DFT results

| crystal | symmetry | system | lab value | method | remark | result |
|---|---|---|---|---|---|---|
| VWCN | R-3m, No. 166 | - | - | SevenNet-l3i5 (machine-learned potential) | without LO-TO splitting | highest-frequency Γ mode without LO–TO splitting 779 cm^-1 |
| Nb₃Mo₂Ru | P4/mmm, No. 123 | - | - | DFT (r2SCAN) | - | phonon-limited in-plane resistivity ρ_ab at 300 K 13.24 μΩ-cm; c-axis electron-phonon resistivity at 300 K 21.55 μΩ-cm; dimensionless electron–phonon coupling λ_el-ph 0.593; electronic mean free path ℓ at 300 K 7.904 nm |
| TiPd2Sn | P4/mmm | - | - | PET-OMAD-S (machine-learned potential) | - | mean atomic volume 17 A^3/atom |
| CaTi₂N₃ | Immm, No. 71 | - | - | hybrid DFT (HSE06) | - | K_0 186 GPa |
| Ba₂SrWO₆ | C2/m, No. 12 | - | - | DFT (r2SCAN) | - | mean atomic volume 16 A^3/atom |
| Ti₃Nb₂Pd | P4/mmm, No. 123 | - | - | vdW-DF3-opt2 | - | mean atomic volume 16 A^3/atom |
| Cr3Si-type V₃Pt | - | +1.5% [110] uniaxial strain | - | DFT (r2SCAN) | - | DOS near E_F (about ±0.2 eV) 1.370 states/eV per atom; energy relative to the unstrained structure 2.414 meV atom⁻¹; uniaxial stress (tension positive) 3.808 GPa |
| Sc₃VO₄Br₄ | Fmm2, No. 42 | at 1.5 GPa | - | r2SCAN+D3(BJ) | - | unit-cell parameter a 7.002 angstrom; b 7.739 angstrom; c-axis length 16.69 angstrom; calculated density 4.181 g/cc; mean NN distance 2.207 angstrom; shortest V–neighbor distance in the first coordination shell 1.978 angstrom |
| Cs6OTeS | P3m1 | - | - | DFT (PBEsol) | doubtful: the cell and its end members may not have kept one structure | enthalpy of mixing ΔH_mix from the P-3m1 end members Cs₆OTe₂ and Cs₆OS₂ 11.73 meV atom⁻¹ |
| Na₂CaSnBr₆ | R3, No. 146 | - | - | DFT (r2SCAN) | - | mean atomic volume 32 A^3/atom |
| ZrTiMoPd | F-43m, No. 216 | - | - | PET-MAD-S 1.6 (machine-learned potential) | - | ΔH_f -0.4 eV per atom |
| magnesium selenide (MgSe) | P4/nmm, No. 129 | - | MgSe (zinc blende, F-43m): band gap 4.05 eV (300 K) | HSE06+D3 | - | computed direct band gap 3.045 eV |